Computed values

1. Zr₂Nb (P4/nmm), (001) face, film thickness 11.3 Å: r2SCAN theoretical bandgap 0.0 eV